{"compound": "MgSi23", "space_group": "Pm-3n", "system": "dilute In impurity", "method": "r²SCAN", "solution energy of In [eV]": -0.20, "solution energy of In at the solubility limit [eV]": -0.20, "ΔV_rel(In) [Å³]": 2.8}